HISS predicts that Hf4 Nb4 Ni1 Pd3 (space group I4mm) (remark: doubtful: it includes the strain energy of another functional's geometry) has an excess enthalpy over a mechanical mixture of P4/nmm HfNbPd and P4/nmm HfNbNi of 9.529 meV atom⁻¹. WC gives Hf4 Nb4 Ni3 Pd1 (space group I4mm) (remark: doubtful: it includes the strain energy of another functional's geometry) an excess enthalpy over a mechanical mixture of P4/nmm HfNbPd and P4/nmm HfNbNi of 9.971 meV atom⁻¹.